HISS predicts that an In vacancy near the interface of HfO2 on In-terminated InAs(001) (0.2 Å into the InAs from interface 2, the lower cation-terminated (001) face of InAs against HfO2, at a site bonded to 2 As + 3 O) (remark: one site in one model; one charge is only metastable; includes a wider rearrangement of the stack; the carrier is trapped on other atoms nearby; the defect moves or rebonds away from this site; not converged with the cell's size; the same calculation in HSE06 missed its lab check) has a (+1/0) charge transition level above the VBM of InAs of 1.54 eV and a (0/-1) charge transition level above the VBM of InAs of -0.06 eV.
TASK gives H interstitial near the interface between Al2O3 and In-terminated InAs(001) (0.1 Å into the amorphous Al2O3 from interface 2, the lower cation-terminated (001) face of InAs against Al2O3, bonded to 1 O at charge +1, bonded to 1 O at charge -1) (remark: one site in one model; one charge is only metastable; includes a wider rearrangement of the stack; the H stays a proton, with its electrons on the stack's own atoms; an unsure charge correction; the same calculation in HSE06 missed its lab check) a (+1/-1) charge transition level above the VBM of InAs of 0.78 eV.